CdI2-type silicon disulfide (P-3m1) was studied in r2SCAN+rVV10, where its hole effective mass (harmonic mean over directions) equals 0.490 m_0. VTaSe5 (Pmn21) was studied in vdW-DF3-opt2, where its hole effective mass (harmonic mean over directions) equals 0.762 m_0. Within DFT-r2SCAN, In2HfO5 (Cmcm) is found to have a hole effective mass (harmonic mean over directions) of 1.500 m_0. Pb5SnO8 (P-1) was studied in DFT-HSE06 (remark: doubtful), where its hole effective mass (harmonic mean over directions) equals 1.427 m_0. Within DFT-PBEsol, Ag2NaCl3 (I4/mmm) is found to have a hole effective mass (harmonic mean over directions) of 0.701 m_0, a Voigt–Reuss–Hill shear modulus of 11.38 GPa, an E_Hill of 31.48 GPa, an elastic stiffness c11 of 56.85 GPa and an elastic stiffness c12 of 41.53 GPa. Within DFT-PBEsol, Ge3Se5O (P1) is found to have a hole effective mass (harmonic mean over directions) of 0.868 m_0 and an alloy formation enthalpy from the P3121 parent compounds GeO2 and GeSe2 of 36.48 meV/atom. Within DFT-r2SCAN, GaKPo2 (I4/mcm) is found to have a hole effective mass (harmonic mean over directions) of 0.513 m_0. Within rev-vdW-DF2, ordered Sc2Se1.5Te0.25S1.25 (P2/m) is found to have a hole effective mass (harmonic mean over directions) of 0.319 m_0 and an alloy formation enthalpy from the R-3m parent compounds Sc4Se3Te3 and Sc4Se3S3 of 21.38 meV/atom. Within DFT-r2SCAN, AlNi2Hf2Sb (I-42d) is found to have a hole effective mass (harmonic mean over directions) of 0.874 m_0. Within DFT-r2SCAN, ordered In0.5GaAl0.5S3 (C2/c) (remark: doubtful) is found to have a hole effective mass (harmonic mean over directions) of 0.541 m_0. BiScBa2O2Te3 (Cm) was studied in vdW-DF2 (remark: doubtful), where its hole effective mass (harmonic mean over directions) equals 0.688 m_0. Within vdW-DF, tin monoxide (SnO) (Pca21) is found to have a hole effective mass (harmonic mean over directions) of 1.161 m_0. AgLi2PSe4 (I-42m) was studied in PBEsol+D3(BJ), where its hole effective mass (harmonic mean over directions) equals 0.889 m_0, its highest Gamma-point phonon wavenumber of the calculated cell equals 431.4 cm^-1 and its median energy of optical excitations equals 4.389 eV. Ag2MgSiTe4 (I-42m) was studied in SCAN, where its hole effective mass (harmonic mean over directions) equals 0.262 m_0. Within DFT (LDA), Pb6SeS2Br6 (C2/m) is found to have a hole effective mass (harmonic mean over directions) of 0.497 m_0. ordered Ga0.125Al0.875As (Pmm2) was studied in DFT-PBEsol, where its hole effective mass (harmonic mean over directions) equals 0.210 m_0.